Calculated properties

| Crystal | Symmetry | Case | Functional | Remark | Result |
|---|---|---|---|---|---|
| low-cristobalite SiO$_2$(101) (single-silanol coverage: 4.9 nm⁻²) | - | band of the bend of CH bonded to two C and Ru (mixed with the C-C stretch of CH bonded to two C and Ru; the 4th highest in wavenumber of 6 such; 2 modes per cell) at the reacting site after the step O-H* + RuCpEt(CO)2 → O-Ru(C5H5)(CO)2* + C2H6, supercell cross-section 1.6 nm² | PBEsol | such values missed their lab check in r2SCAN+rVV10; the product may have lower forms | harmonic wavenumber (intensity-weighted mean) 996 cm-1 |
| β-silicon nitride | - | complex formed by a substitutional Ti impurity at the Si site and a substitutional Mg impurity at the Si site, charge -1, C1 symmetry, local vibrational mode: the 3rd highest of 4, mostly of atoms other than the defect's Mg, in a phonon gap | HSE06 at r²SCAN's lattice | its lab check passed, but had no case like this | harmonic wavenumber 791 cm-1 |
| (2×2)-O/Ru(0001), 0.25 ML in hcp hollow sites | - | band of the skeletal bend at C bonded to two C and three Ru (one mode per cell) at the reacting site after the step RuCp2 → C10H9Ru* + H* (RuCp2 dissociates at a C-H bond of a ring), supercell cross-section 1.0 nm² | PBEsol | such values missed their lab check in r2SCAN+rVV10; the product may have lower forms | harmonic wavenumber 540 cm-1 |
| H-terminated Si(110) (apart from the reaction site) | - | band of the bend of GeH bonded to Ge and two Si (2 modes per cell) at the reacting site before the step Br* + H* → HBr(g) (at two bonded surface atoms (Ge-Br and Ge-H)), supercell cross-section 1.3 nm² | PBEsol | - | harmonic wavenumber (intensity-weighted mean) 542 cm-1 |
| hydroxyl-terminated α-Al$_2$O$_3$(0001) (15.3 μ-OH/nm²) | - | band of the twist of CH2 bonded to C and Si (mixed with the rock of CH3 bonded to C; one mode per cell) at the reacting site after the step O-H* + Si(nPr)Cl3 → O-Si(nPr)Cl2* + HCl, supercell cross-section 1.4 nm² | PBEsol | such values missed their lab check in r2SCAN+rVV10; the product may have lower forms | harmonic wavenumber 983 cm-1 |
| bare Mo(110) | - | band of the symmetric stretch of H bonded to Mo and Si (mixed with the antisymmetric stretch of H bonded to Mo and Si; one mode per cell) at the reacting site after the step SiH3* → SiH2* + H* (earlier: SiH4 dissociates at its bond to H), 1.1 nm² cell | r²SCAN+rVV10 | such values missed their lab check in r2SCAN+rVV10; the product may have lower forms | harmonic wavenumber 1568 cm-1; harmonic wavenumber with D in place of H 1114 cm-1 |
| hydroxylated monoclinic HfO2(-111), with 2.3 terminal OH and 2.3 bridging OH per nm² | - | band of the Hf-O stretch of OH bonded to two Hf (the lower in wavenumber of 2 such; one mode per cell) at the reacting site before the step O-H* + O-HfCl3* → (O)2HfCl2* + HCl (earlier: HfCl4 binds at O-H and loses Cl as HCl), 1.3 nm² cell | PBEsol | such values missed their lab check in r2SCAN+rVV10; less sure, as it couples to atoms that were held | harmonic wavenumber 425 cm-1 |
| wurtzite gallium nitride | P6$_3$mc | complex formed by a vacant N site and a substitutional Be impurity at the Ga site, charge +2, Cs symmetry, local vibrational mode: the 2nd highest of 5 | RPBE at r²SCAN's lattice | - | harmonic wavenumber 818 cm-1 |